DFT results

Formula, Space group, Method, Result
Al6P2AsSb3, "P3m1, #156", r²SCAN+rVV10, electron effective mass 0.37 electron masses
Mg4AgPt3Sb4, "P-43m, #215", DFT-PBEsol, shear modulus (Hill average) 36.11 GPa; Young's modulus (Hill average) 95.54 GPa; highest zone-centre vibration of the computed cell 249.6 cm⁻¹; Poisson's ratio (Hill average) 0.323; longitudinal speed of sound in a polycrystal 4.056 km/s; transverse speed of sound in a polycrystal 2.074 km/s